N-containing SiO2 on Si(110), Si dangling bond (backed by three Si, a centre of the Pb family) near the interface, 1.0 Å deep in Si, measured from interface 2
functional: HSE06
remark: one site in one model; this method failed its lab check
vertical level above valence band of Si (charge 0 to -1): 1.26 eV
relaxation energy after the vertical transition (charge 0 to -1): 0.34 eV
vertical level above valence band of Si (charge -1 to 0): 0.51 eV
relaxation energy after the vertical transition (charge -1 to 0): 0.41 eV
mass-weighted displacement ΔQ between the charge states (0/-1): 2.8 amu^½ Å

H_i in the interfacial region of Si4O5N2 on Si(001), 2.4 Å into Si from interface 1, 2 Si bonds at q = +1, 1 Si bonds at q = -1
functional: HSE06
remark: one site in one model; a metastable level; its depth differs with its charge; this method missed its lab check; includes rebonding
vertical level above valence band of Si (charge 0 to +1): 0.85 eV
relaxation energy after the vertical transition (charge 0 to +1): 0.17 eV
mass-weighted displacement ΔQ between the charge states (+1/0): 5.1 amu^½ Å

Si dangling bond (three Si back bonds) near the interface of Al-doped HfO2/SiO2/Si(001), interface 4 (lower Si(001) face in contact with SiO2), 0.7 Å into the Si
functional: HSE06
remark: one site in one model; this method failed its lab check
vertical level above valence band of Si (charge 0 to -1): 1.22 eV
relaxation energy after the vertical transition (charge 0 to -1): 0.25 eV
vertical level above valence band of Si (charge -1 to 0): 0.61 eV
relaxation energy after the vertical transition (charge -1 to 0): 0.36 eV
mass-weighted displacement ΔQ between the charge states (0/-1): 2.7 amu^½ Å

H_i in the interfacial region of Si3N4 on Si(001), 1.6 Å into Si from interface 2, 2 Si bonds at q = +1, 1 Si bonds at q = -1
functional: HSE06
remark: one site in one model; a metastable level; this method missed its lab check; includes rebonding
vertical level above valence band of Si (charge -1 to 0): 0.42 eV
relaxation energy after the vertical transition (charge -1 to 0): 0.53 eV
mass-weighted displacement ΔQ between the charge states (0/-1): 5.2 amu^½ Å

H_i in the interfacial region of HfO2 on Si(001), 7.9 Å into the Si from interface 2, the lower (001) face of Si against HfO2, bonded to 2 Si at charge +1, bonded to 1 Si at charge -1
functional: HSE06
remark: one site in one model; a metastable level; this method missed its lab check; includes rebonding
vertical level above valence band of Si (charge -1 to 0): 0.32 eV
relaxation energy after the vertical transition (charge -1 to 0): 0.39 eV
mass-weighted displacement ΔQ between the charge states (0/-1): 5.3 amu^½ Å

O vacancy near the interface of Hf0.5Zr0.5O2/SiO2 on Si(001), 0.8 Å into the amorphous SiO2 from interface 3, the second interface of SiO2 with Hf0.5Zr0.5O2, at a site bonded to 1 Hf + 1 Si + 1 Zr
functional: HSE06
remark: one site in one model; a metastable level; not converged with the cell's size; this method missed its lab check
vertical level above valence band of Si (charge +2 to +1): 1.69 eV
relaxation energy after the vertical transition (charge +2 to +1): 1.23 eV
mass-weighted displacement ΔQ between the charge states (+2/+1): 5.7 amu^½ Å

an N vacancy near the interface of Si2N2O on Si(001), 3.2 Å into the amorphous Si2N2O from interface 2, at a site bonded to 3 Si
functional: HSE06
remark: one site in one model; one charge is only metastable; this method missed its lab check; includes rebonding
vertical level above valence band of Si (charge 0 to +1): -0.18 eV
relaxation energy after the vertical transition (charge 0 to +1): 1.47 eV
mass-weighted displacement ΔQ between the charge states (+1/0): 10.3 amu^½ Å

Si dangling bond (three Si back bonds) near the interface of Al2O3/SiO2/Si(001), interface 4 (lower Si(001) face in contact with SiO2), 0.7 Å into the Si
functional: HSE06
remark: one site in one model; this method failed its lab check
vertical level above valence band of Si (charge 0 to -1): 1.13 eV
relaxation energy after the vertical transition (charge 0 to -1): 0.26 eV
vertical level above valence band of Si (charge -1 to 0): 0.49 eV
relaxation energy after the vertical transition (charge -1 to 0): 0.38 eV
mass-weighted displacement ΔQ between the charge states (0/-1): 3.1 amu^½ Å